crystal; space group; case; theory; enthalpy of solution of N substituting for C [eV]; enthalpy of solution of N substituting for C at the solubility limit [eV]; volume change per N atom substituting for C [Å3]
NbHf4C5; R-3m; isolated N solute atom; DFT-PBEsol; -2.51; -0.19; -1.4
Zr2TaC3; I4/mmm; dilute N solute; DFT-r2SCAN; -2.92; 0.19; -1.6
GaZr2C MAX phase; -; isolated N solute atom; DFT-r2SCAN; -3.47; 0.14; -2.7
Zr4AlC2; Cmcm; dilute N solute; DFT-r2SCAN; -3.98; 0.07; -3.1
Zr4GaC2; Cmcm; dilute N solute; DFT-PBEsol; -3.83; 0.03; -2.4